crystal & theory & remark & result \\
\hline
P4/mmm MnGa(001) on I4/mcm Cr5B3(101) & r2SCAN+rVV10 & - & work of separation (WoS) 5.29 J/m2; shortest nearest-neighbour distance across the interface 2.16 Å \\
GaN(10$\bar{1}$0) [P6$_{3}$mc] grown on Cu$_{3}$PSe$_{4}$(110) [Pmn2$_{1}$] & r2SCAN+rVV10 & - & work of separation (WoS) 0.886 J/m2; shortest nearest-neighbour distance across the interface 1.90 Å; dipole-induced potential shift at the interface -0.0930 eV \\
Pm-3m Ca3SnO(110) on F-43m GaP(110) & r2SCAN+rVV10 with HSE06 band edges & - & valence band offset ΔE$_{v}$ (positive if lower in GaP) 1.85 eV; conduction band offset ΔE$_{c}$ (positive if lower in GaP) -0.117 eV \\
Ru(10$\bar{1}$0) [P6$_{3}$/mmc] grown on SrHBr(001) [P4/nmm] & r2SCAN+rVV10 & - & shortest nearest-neighbour distance across the interface 2.53 Å; dipole-induced potential shift at the interface 0.757 eV \\
YbHg(110) [Pm$\bar{3}$m]/Sc$_{2}$S$_{3}$(001) [Fddd] Schottky contact & r2SCAN+rVV10 with HSE06 band edges & this method failed a lab check: a barrier's change between two metals on one substrate & electron injection barrier 0.209 eV; hole injection barrier 1.72 eV \\
Cr$_{3}$C$_{2}$(001) [Pnma]/CdSe(10$\bar{1}$0) [P6$_{3}$mc] Schottky contact & r2SCAN+rVV10 with HSE06 band edges & this method failed a lab check: a barrier's change between two metals on one substrate & electron injection barrier 0.0509 eV; hole injection barrier 1.41 eV \\
RbLaO$_{2}$(0001) [R$\bar{3}$m] grown on Nd$_{2}$O$_{3}$(0001) [P$\bar{3}$m1] & r2SCAN+rVV10 & - & work of separation (WoS) 0.215 J/m2; shortest nearest-neighbour distance across the interface 3.45 Å; dipole-induced potential shift at the interface -0.407 eV \\
MoTe2 on ZrSSe & HSE06 with r2SCAN's spin-orbit shift & unreliable, as it has next to no gap & calculated energy gap of ZrSSe 1.38 eV; calculated energy gap of MoTe$_{2}$ 1.37 eV \\